We ran r²SCAN + T-matrix and Boltzmann transport on Mg on Zr's site in monoclinic ZrO2 in P21/c (charge -2, no free-carrier scattering, averaged over directions) (remark: this method missed its lab check on dopants that give free carriers; the defect's scattering is probably a little low; the host's anharmonic force constants fit less well than usual) and found that its threshold defect concentration (lowering the lattice thermal conductivity at 300 K by 10%) is 6.4e+19 cm⁻³ and its threshold defect concentration (lowering the lattice thermal conductivity at 300 K by 50%) is 9.7e+20 cm⁻³.

We ran r²SCAN on a free-standing 0.59 nm thick (101) film of MoSi2 in I4/mmm (6 atomic layers, both faces Si-terminated and cut 0.99 Å above the next Mo layer, with 7.4 H atoms/nm² adsorbed in an ordered layer on the top face, 300 K, current along [010], by projection on atomic spheres) and found that its share of the ballistic conductance (layer 6 from the top, Si) is 10.1 %.

We ran HISS on interstitial O near the interface of amorphous HfO2 on amorphous InGaZn4O7 (3.1 Å into the amorphous InGaZn4O7 from interface 1, bonded to 1 Ga + 1 In + 2 Zn at charge 0, bonded to 1 Ga + 1 In + 2 Zn at charge -2) (remark: one site in one model; a metastable level in HSE06; the glass itself may hold the carrier; includes a wider rearrangement of the stack; the same calculation in HSE06 missed its lab check) and found that its transition level above valence band of amorphous InGaZn4O7 (0/-1) is 2.89 eV.

We ran r²SCAN on sulfur at the coincidence-lattice interface between the (111) face of Rh and the (001) face of TiN (one solute atom per 1.00 nm², matched at 16:11 surface cells, rotated by 4.3°, TiN strained by 2.4% and -0.8%) (remark: not checked against measurements; an idealized interface, with no sites tried inside the TiN) and found that its segregation energy from a substitutional site in bulk Rh (negative if bound) (most stable site) is -1.19 eV.

When the gas-phase dissociation SbH2(tBu)⁺ → SbH(tBu) + H⁺ is calculated with ωB97M-V//ωB97X-D3(BJ) (remark: not checked against measurements), the dissociation energy at 0 K is 8.07 eV.

We ran HSE06+D3(BJ)//r²SCAN+rVV10 on a single Au atom adsorbed on monolayer MoS2 (remark: the same calculation in r2SCAN+rVV10 missed its lab check on metal adatoms) and found that its adsorption energy from the free atom (negative if bound) is -0.940 eV.

We ran binary-encounter-Bethe (BEB) theory on Hartree-Fock orbitals with an ωB97M-V threshold on gaseous AlMe(hfac) (name: (hexafluoroacetylacetonato)(methyl)aluminium) (remark: not checked against measurements) and found that its total electron-impact ionization cross section at 8 eV is 0.0607 Å², its total electron-impact ionization cross section at 10 eV is 0.265 Å², its total electron-impact ionization cross section at 12 eV is 0.471 Å², its total electron-impact ionization cross section at 15 eV is 1.11 Å², its total electron-impact ionization cross section at 20 eV is 3.55 Å² and its total electron-impact ionization cross section at 30 eV is 9.62 Å².

We ran HSE06 on r²SCAN+rVV10 geometries on polar orthorhombic (Pca21) Hf0.5Zr0.5O2 with Ga on 18.8% of the cation sites and compensating vacancies on 4.69% of the O sites (stress-free, one quasi-random Hf13Zr13Ga6O61 cell, uniform polarization reversal with oxygen crossing the cation planes, through Pbcm) (remark: not checked against measurements) and found that its switching barrier is 186.2 meV per formula unit.

When β-phase Ga2O3 (C2/m) at a doping level of 1.6×10²¹ cm⁻³ (F substituting for 2.78% of the O atoms) (periodic array of neutral dopants, site beside 3 Ga (1 of them tetrahedral), at the undoped r2SCAN lattice, site symmetry m) is calculated with r²SCAN (remark: not checked against measurements; another form is close in energy, and other methods may prefer it), the lattice strain along a if the cell were freed is 0.325 %, the lattice strain along b if the cell were freed is 0.416 %, the lattice strain normal to a and b if the cell were freed is 0.460 %, the linear lattice strain per dopant density is 2.52 Å³ and the calculated change in the band gap from the dopants' lattice strain alone is -0.096 eV.

When gaseous IrOF3 (name: trifluorooxoiridium) is calculated with r²SCAN-D4//ωB97X-D3(BJ), the electronic energy of the triplet relative to the singlet is 0.04 eV.

We ran B3LYP-D4/C-PCM with 12 explicit outer waters on [VO2(C4H4O6)(H2O)]− in water (trigonal bipyramidal, singlet, ligand bound by 1 alcohol O and 1 carboxyl O, protonated at alcohol O and carboxyl O; ligand, in any protonation state: L-tartrate) and found that its mean bond length from V to the ligand's alcohol O is 1.885 Å, its mean bond length from V to the ligand's carboxyl O is 2.009 Å, its mean bond length from V to oxo is 1.635 Å, its mean bond length from V to water is 2.032 Å, its number of hydrogen bonds donated to the outer waters is 4 and its number of hydrogen bonds accepted from the outer waters is 8.

We ran HSE06 on interstitial O in rutile SnO2 in P42/mnm (in its lowest form at each charge) (remark: the supercell may bias an open shell's anisotropy; not checked against measurements) and found that its transition level above the valence band top at a hydrostatic volume change of -1.5% (+1/0) is 0.861 eV, its transition level above the valence band top at a hydrostatic volume change of +1.5% (+1/0) is 0.968 eV, its transition level above the valence band top at -2% biaxial strain in the (001) plane (+1/0) is 0.780 eV, its transition level above the valence band top at +2% biaxial strain in the (001) plane (+1/0) is 1.071 eV, its transition level above the valence band top at -1% strain under uniaxial stress along [100] in the most favourable orientation (+1/0) is 0.905 eV and its transition level above the valence band top at +1% strain under uniaxial stress along [100] in the most favourable orientation (+1/0) is 0.936 eV.